Computed values

According to r2SCAN meta-GGA, interstitial H in W (Im-3m) (at 1 bar H<sub>2</sub>, assuming no compound formation) has a base-10 logarithm of the solid solubility of hydrogen at 100 °C in atoms per matrix atom of -16.5, a base-10 logarithm of the solid solubility of hydrogen at 400 °C in atoms per matrix atom of -10.4 and a base-10 logarithm of the solid solubility of hydrogen at 800 °C in atoms per matrix atom of -7.7.
According to r²SCAN+rVV10 on rescaled r²SCAN geometries, interstitial H in CuAl<sub>2</sub> (I4/mcm) (at 1 bar H<sub>2</sub>, assuming no compound formation) (remark: not checked against measurements) has a base-10 logarithm of the solid solubility of hydrogen at 100 °C in atoms per matrix atom of -8.7, a base-10 logarithm of the solid solubility of hydrogen at 400 °C in atoms per matrix atom of -6.2 and a base-10 logarithm of the solid solubility of hydrogen at 800 °C in atoms per matrix atom of -5.0.
According to r²SCAN+rVV10 on rescaled r²SCAN geometries, interstitial H in IrO<sub>2</sub> (P4<sub>2</sub>/mnm) (at 1 bar H<sub>2</sub>, assuming no compound formation) (remark: not checked against measurements) has a base-10 logarithm of the solid solubility of hydrogen at 100 °C in atoms per matrix atom of -5.4, a base-10 logarithm of the solid solubility of hydrogen at 400 °C in atoms per matrix atom of -4.6 and a base-10 logarithm of the solid solubility of hydrogen at 800 °C in atoms per matrix atom of -4.2.
According to r²SCAN on rescaled RPBE geometries, interstitial H in Fe (Im-3m) (ferromagnetic, under 1 bar of H2, if no compound forms) (remark: this functional tends to overestimate metals' moments) has a base-10 logarithm of the solid solubility of hydrogen at 100 °C in atoms per matrix atom of -4.1, a base-10 logarithm of the solid solubility of hydrogen at 400 °C in atoms per matrix atom of -3.5 and a base-10 logarithm of the solid solubility of hydrogen at 800 °C in atoms per matrix atom of -3.3.
According to r²SCAN+rVV10 on rescaled r²SCAN geometries, H at a vacancy trap site in Nb (Im-3m) (equilibrated vacancies, P_H<sub>2</sub> = 1 bar, provided no compound phase forms) (remark: not checked against measurements) has a base-10 logarithm of the solid solubility of hydrogen at 100 °C in atoms per matrix atom of -30.5, a base-10 logarithm of the solid solubility of hydrogen at 400 °C in atoms per matrix atom of -18.0 and a base-10 logarithm of the solid solubility of hydrogen at 800 °C in atoms per matrix atom of -12.1.
At the PBEsol on rescaled r²SCAN geometries level, interstitial H in MoN (Pnma) (at 1 bar H<sub>2</sub>, assuming no compound formation) (remark: not checked against measurements; the defect's cell may have distorted, which slightly raises its energy) shows a base-10 logarithm of the solid solubility of hydrogen at 100 °C in atoms per matrix atom of -30.1, a base-10 logarithm of the solid solubility of hydrogen at 400 °C in atoms per matrix atom of -18.3 and a base-10 logarithm of the solid solubility of hydrogen at 800 °C in atoms per matrix atom of -12.9.
At the r2SCAN meta-GGA level, interstitial H in Zr (P6<sub>3</sub>/mmc) (at 1 bar H<sub>2</sub>, assuming no compound formation) (remark: beyond the dilute limit, so only a formal value) shows a base-10 logarithm of the solid solubility of hydrogen at 100 °C in atoms per matrix atom of 4.0, a base-10 logarithm of the solid solubility of hydrogen at 400 °C in atoms per matrix atom of 0.9 and a base-10 logarithm of the solid solubility of hydrogen at 800 °C in atoms per matrix atom of -0.6.
According to PBEsol on rescaled r²SCAN geometries, interstitial H in RuSi (Pm-3m) (under 1 bar of H2, if no compound forms) (remark: not checked against measurements) has a base-10 logarithm of the solid solubility of hydrogen at 100 °C in atoms per matrix atom of -25.3, a base-10 logarithm of the solid solubility of hydrogen at 400 °C in atoms per matrix atom of -15.2 and a base-10 logarithm of the solid solubility of hydrogen at 800 °C in atoms per matrix atom of -10.6.